| crystal | symmetry | case | functional | remark | net spin magnetization integrated over the cell [Bohr magnetons] | maximum atom-resolved spin moment [Bohr magnetons] |
|---|---|---|---|---|---|---|
| F4 H4 O2 Rb1 V1 | C2/c, No. 15 | neutral H self-interstitial, 24-atom supercell | DFT (PBEsol) | - | 5 | 2.013 |
| scheelite-type SrMoO4 | I41/a, No. 88 | Sc at the Sr position, substituted fraction x = 1/4 | DFT-LDA | doubtful | 0.361 | 0.102 |
| Mg3 O8 Sn2 Zn1 | Imm2, No. 44 | neutral Sn vacancy, 28-atom supercell | TASK | - | 4.001 | 0.761 |
| 2H-YCuO2 | P63/mmc | Ni substituting for Cu, 1 in 8 | vdW-DF-cx | - | 1 | 0.858 |
| MgAgAs-type TiPtGe | - | Lu at the Pt position, substituted fraction x = 1/8 | WC | - | 3 | 0.923 |
| Bi2 S3 Sb2 Se3 | - | neutral S-on-Bi antisite defect (3-fold site) in a sheet, 30-atom supercell | DFT (PBEsol) | doubtful: it relaxed to a cell whose proportions differ from the given one's by over 8% | 1 | 0.187 |
| Mo2 S5 Te3 W2 | P3m1, No. 156 | neutral Te vacancy (site 1 of 3), 48-atom supercell | rVV10 | - | 0.088 | 0.021 |
| Cr1 Mg2 S8 Y3 | R-3m, No. 166 | Br at the S position (next to 1 Mg and 3 Y), substituted fraction x = 1/16 | optB86b-vdW | - | 7 | 3.330 |
| Ga6PAs5 | P31m | neutral Ga vacancy (site 3 of 3), 36-atom cell | PBEsol+D3(BJ) | doubtful | 0.202 | 0.025 |
| 2H-BaNiO3 | P63/mmc | Mo substituting for Ni, 25% Mo | DFT (PBEsol) | - | 2 | 1.354 |
| As1 Mn1 O8 Y2 | I-4m2, No. 119 | neutral O vacancy (next to 1 As), 36-atom supercell | r2SCAN+rVV10 | - | 6 | 1.538 |
| Au1 Cs1 Se2 Zn1 | C2/m, No. 12 | neutral Zn vacancy, 30-atom supercell | DFT-LDA | doubtful: the moment doesn't fit the electron count, so bands are partly filled on this k-mesh | 1.484 | 0.274 |
| Cu1 Mn1 S4 Zr1 | Imma, No. 74 | neutral Cu-on-Zr antisite defect, 28-atom supercell | HSE06 hybrid DFT | doubtful | 13 | 4.071 |
| Cs1 O4 Os1 Rb1 | I-4, No. 82 | Ba at the Rb position, substituted fraction x = 1/4 | DFT (PBEsol) | - | 0.998 | 0.097 |
| orthorhombic BaTiO3 | - | Mo at the Ti position, substituted fraction x = 1/8 | DFT (PBEsol) | doubtful | 0.444 | 0.176 |
| In2 Sn1 Te1 | I-42d, No. 122 | Cd at the In position, substituted fraction x = 1/16 | DFT-LDA | doubtful: the moment doesn't fit the electron count, so bands are partly filled on this k-mesh | 0.572 | 0.105 |